Pb$_{2}$Sn$_{2}$S$_{2}$SeTe (No. 6), 2/2 superlattice by PET-OMat-S (machine-learned potential) → formation energy from the elements -0.42 eV/atom
TaVCo6 (Cmmm), 1 + 1 superlattice by DFT-PBEsol → formation energy from the elements -0.15 eV/atom
SiGeTeS3 (P2), 2 + 2 superlattice by DFT (LDA) (remark: doubtful: it includes the strain energy of another functional's geometry) → formation energy from the elements -0.38 eV/atom
InAl2As2Bi (P3m1) by DFT-PBEsol → formation energy from the elements -0.13 eV/atom
AgCuLi$_{2}$F$_{4}$ (No. 164), 2/2 superlattice by DFT-PBEsol → formation energy from the elements -1.90 eV/atom
AlVScAs (No. 6) by PET-MAD-S 1.6 (machine-learned potential) → formation energy from the elements -0.43 eV/atom
B$_{2}$TaNbO$_{8}$ (No. 119), 1/1 superlattice by rSCAN (remark: doubtful: it includes the strain energy of another functional's geometry) → formation energy from the elements -2.87 eV/atom
TaNbC2 (Pmma) by DFT-PBE → formation energy from the elements -0.53 eV/atom
AlCuCo (No. 156) by DFT (LDA) (remark: doubtful: it includes the strain energy of another functional's geometry) → formation energy from the elements 0.00 eV/atom
AgCo (No. 187) by PBE+D2 → formation energy from the elements 0.49 eV/atom
Hg$_{2}$Nb$_{3}$Zr$_{3}$ (No. 155), 1/1 superlattice by SevenNet-0 (machine-learned potential) → formation energy from the elements 0.03 eV/atom
Ni$_{3}$Pt$_{3}$Mn$_{2}$ (No. 47) by PET-OMat-S (machine-learned potential) → formation energy from the elements -0.28 eV/atom
Ge$_{4}$S$_{3}$Se$_{4}$Te (No. 156) by DFT (LDA) (remark: doubtful: it includes the strain energy of another functional's geometry) → formation energy from the elements -0.18 eV/atom
YLaCF (No. 156), 3/3 superlattice by PET-MAD-S 1.6 (machine-learned potential) → formation energy from the elements -1.75 eV/atom
Pb$_{2}$STe (No. 6) by DFT-PBE → formation energy from the elements -0.42 eV/atom
NiPdSTe (No. 156) by PBE+D2 (remark: doubtful: it includes the strain energy of another functional's geometry) → formation energy from the elements -0.16 eV/atom
cubic CsPbBr3 (Pm-3m) by PET-OMat-S (machine-learned potential) → formation energy from the elements -1.44 eV/atom
PtO$_{2}$, 2D sheet by rSCAN (remark: doubtful: it includes the strain energy of another functional's geometry) → formation energy from the elements -0.53 eV/atom
Nb$_{2}$Ta$_{2}$AsP$_{3}$ (No. 6), 2/2 superlattice by DFT-PBE → formation energy from the elements -0.89 eV/atom
Sn$_{2}$NiFeTi$_{2}$ (No. 115), 2/2 superlattice by PET-OMat-S (machine-learned potential) → formation energy from the elements -0.32 eV/atom
Zn$_{2}$CdMgO$_{4}$ (No. 123), 1/1 superlattice by SevenNet-l3i5 (machine-learned potential) → formation energy from the elements -1.51 eV/atom
AlCdC$_{2}$Ni$_{6}$ (No. 123), 1/1 superlattice by optB88-vdW (remark: doubtful: it includes the strain energy of another functional's geometry) → formation energy from the elements -0.14 eV/atom
SrCd2As2 (P-3m1) by DFT-PBEsol (remark: doubtful: it includes the strain energy of another functional's geometry) → formation energy from the elements -0.61 eV/atom
Nb$_{2}$TiHfC$_{2}$N$_{2}$ (No. 156), 2/2 superlattice by DFT-r2SCAN → formation energy from the elements -1.21 eV/atom
Al$_{4}$IrNiCo$_{2}$ (No. 123), 1/1 superlattice by PET-OMat-S (machine-learned potential) → formation energy from the elements -0.68 eV/atom
Sb$_{2}$FeGaO$_{6}$ (No. 146) by DFT-PBE (remark: not the ground state) → formation energy from the elements -1.30 eV/atom
SnHfH$_{4}$ (No. 166) by DFT-PBEsol → formation energy from the elements -0.02 eV/atom
Ga$_{3}$InAs$_{2}$P$_{2}$ (No. 6) by DFT-PBEsol → formation energy from the elements -0.28 eV/atom
AlSbO$_{3}$ (No. 221) by MACE-MPA-0 (machine-learned potential) → formation energy from the elements -1.98 eV/atom
GaAlPSb (No. 6), 2/2 superlattice by DFT-PBE → formation energy from the elements -0.25 eV/atom
K$_{4}$BrClI$_{2}$ (No. 11), 2/2 superlattice by PET-OMAD-S+D3(BJ) (machine-learned potential) → formation energy from the elements -1.89 eV/atom
Mg$_{2}$SSe (No. 160) by PBEsol+D3 (remark: doubtful: it includes the strain energy of another functional's geometry) → formation energy from the elements -1.36 eV/atom